[DFT (PBEsol)] AuBa2P, (110)-cut slab, film thickness ~8 Å, plane indexed on the ordered lattice, As replacing the outermost P atoms (remark: doubtful): thickness between the outermost atoms = 5.441 angstrom